## Cu2SiSe3 (Cc)
r2SCAN results
magnetic moment: 0.0 μB/atom

## ZrTeSe2 (Pm, no. 6)
r²SCAN+rVV10 results
magnetic moment: 0.0 μB/atom

## Be3Au2 (Cmcm, no. 63)
r2SCAN results
magnetic moment: 0.0 μB/atom

## Sc3Bi2Ca3Se4 (P-3m1, no. 164)
r²SCAN+rVV10 results
magnetic moment: 0.0 μB/atom

## Ga3InN4 (Cm, no. 8)
HSE06 results
magnetic moment: 0.0 μB/atom

## BeI2 (Fdd2)
r2SCAN results
magnetic moment: 0.0 μB/atom

## La2Pd10PtGa3Th4O10 (Cmcm)
r2SCAN results
magnetic moment: 0.0 μB/atom

## GdRuBe2B2 (Pbam)
r2SCAN results
magnetic moment: 1.1 μB/atom

## PdCaLiSb (F-43m, no. 216)
r²SCAN+rVV10 results
magnetic moment: 0.0 μB/atom

## Li4CrVO6 (C2)
r²SCAN+U results
magnetic moment: 0.0 μB/atom

## MgZnS2 (R3m)
r2SCAN results
magnetic moment: 0.0 μB/atom

## LaBaC4 (I41/amd, no. 141)
r2SCAN results
magnetic moment: 0.0 μB/atom

## CsHg2F6 (Fm-3m)
r2SCAN results
magnetic moment: 0.0 μB/atom

## YOF (yttrium oxide fluoride) (P-4, no. 81)
r2SCAN results
magnetic moment: 0.0 μB/atom

## Ti4N4F (I4/mmm, no. 139)
r2SCAN results
magnetic moment: 0.0 μB/atom

## Li4CuZnSi2 (P-4m2)
PBEsol results
magnetic moment: 0.0 μB/atom

## Ga3NiTa5 (P63/mcm, no. 193)
r2SCAN results
remark: the magnetic order is undecided
magnetic moment: 0.0 μB/atom

## CuSeCl5 (C2, no. 5)
r²SCAN+U+rVV10 results
magnetic moment: 0.0 μB/atom

## Fe3N (triiron nitride) (I41/amd, no. 141)
r2SCAN results
remark: the magnetic order is undecided
magnetic moment: 0.0 μB/atom
observed: Fe3N (ε, P6322): saturation moment per atom = 1.5 μB

## Na3ScF6 (sodium hexafluoroscandate) (Ia-3, no. 206)
HSE06 results
magnetic moment: 0.0 μB/atom

## PbAc2Se (I41/amd, no. 141)
r²SCAN+rVV10 results
magnetic moment: 0.0 μB/atom

## InGeAsSe (R3m, no. 160)
HSE06+D3 results
magnetic moment: 0.0 μB/atom

## LaRuIrB2 (F222)
r2SCAN results
magnetic moment: 0.0 μB/atom

## AuCu9Ca2 (P-6m2, no. 187)
r2SCAN results
magnetic moment: 0.0 μB/atom